ScHf3Ti2 (P-62m) was studied in r2SCAN, where its permittivity at 633 nm (ε1) equals 3.5 and its permittivity at 633 nm (ε2) equals 23.

Mg8AgZn2 (Immm) was studied in r2SCAN, where its permittivity at 633 nm (ε1) equals -30 and its permittivity at 633 nm (ε2) equals 27.

Within r2SCAN, tetragonal TiPd4Al5 (P4/mmm) is found to have a permittivity at 633 nm (ε1) of -7.8 and a permittivity at 633 nm (ε2) of 13.

CaMgIn (P-62m) was studied in r2SCAN, where its permittivity at 633 nm (ε1) equals -11 and its permittivity at 633 nm (ε2) equals 20.

rhombohedral CaMg2Au2In2 (R-3m) was studied in r2SCAN, where its permittivity at 633 nm (ε1) equals -7.1 and its permittivity at 633 nm (ε2) equals 8.7.

Within r2SCAN, hexagonal Zr3PdAl3Si2 (P-62m) is found to have a permittivity at 633 nm (ε1) of 4.5 and a permittivity at 633 nm (ε2) of 25.

tetragonal Mg2IrAu (P4/mmm) was studied in r2SCAN, where its permittivity at 633 nm (ε1) equals -18 and its permittivity at 633 nm (ε2) equals 21.

Within r2SCAN, tetragonal ordered BaAu2In0.5Ga1.5 (P-4m2) is found to have a permittivity at 633 nm (ε1) of -13 and a permittivity at 633 nm (ε2) of 21.

hexagonal LiPrSn (P63mc) was studied in r2SCAN, where its permittivity at 633 nm (ε1) equals 1.4 and its permittivity at 633 nm (ε2) equals 18.

cubic ZrCo4Ga (F-43m) was studied in r2SCAN, where its permittivity at 633 nm (ε1) equals -0.86 and its permittivity at 633 nm (ε2) equals 33.

hexagonal Ta6CoAs2 (P-62m) was studied in r2SCAN, where its permittivity at 633 nm (ε1) equals 2.5 and its permittivity at 633 nm (ε2) equals 23.

Within r2SCAN+rVV10, monoclinic TaSe2 (C2/m) is found to have a permittivity at 633 nm (ε1) of -1.0 and a permittivity at 633 nm (ε2) of 12.

Within r2SCAN, orthorhombic Zr5Si2Sb2 (Cmce) is found to have a permittivity at 633 nm (ε1) of 3.6 and a permittivity at 633 nm (ε2) of 14.

Within r2SCAN, tetragonal BaSc2Pt2 (I4/mmm) is found to have a permittivity at 633 nm (ε1) of -5.1 and a permittivity at 633 nm (ε2) of 12.

Ti2Pd3Cu4 (C2/m) was studied in r2SCAN, where its permittivity at 633 nm (ε1) equals 7.1 and its permittivity at 633 nm (ε2) equals 26.

tetragonal TiNbGa6 (P4/mmm) was studied in r2SCAN, where its permittivity at 633 nm (ε1) equals 17 and its permittivity at 633 nm (ε2) equals 21.